Computed values

| compound | system | method | remark | result |
|---|---|---|---|---|
| amorphous Al<sub>2</sub>O<sub>3</sub> film surface with an areal OH density of 7.2/nm² | reaction O-H* + Mo(NtBu)2(NMe2)2 → O-Mo(NtBu)2(NMe2)* + HNMe2 (Mo(NtBu)2(NMe2)2 = bis(tert-butylimido)bis(dimethylamido)molybdenum) at a full inhibitor layer of acetylacetone (enol) (bound by Hacac + OH* → C5H7O2* + H2O; 3.6 per nm²), 10 Pa gas pressure, 1.11 nm² cell | transition-state theory on rev-vdW-DF2//r2SCAN+rVV10 | not checked against measurements; a surface atom is drawn up, over an unknown barrier; an unconfirmed saddle; crowded by its periodic images; one patch of a glass that a learned potential made; the slab has a lower form; with estimated vibrations | log10(net TOF / s⁻¹) at 150 °C, without competing reactions -16.5; log10(net TOF / s⁻¹) at 250 °C, without competing reactions -14.5; log10(net TOF / s⁻¹) at 350 °C, without competing reactions -13.0 |
| a shorted capacitor of monoclinic (P21/c) ZrO2 (001) between Ti-ended TiN(111) electrodes | 8 cation planes thick, clamped to the polar phase's lattice, twofold axis a along the polar phase's long axis, rock-salt TiN strained to fit the film, abrupt single-domain model | HSE06 band edges on the r2SCAN+rVV10 line-up | this method missed its lab check | mean of the top- and bottom-electrode barrier heights for electrons 0.83 eV; average p-type Schottky barrier height of the two interfaces 4.52 eV |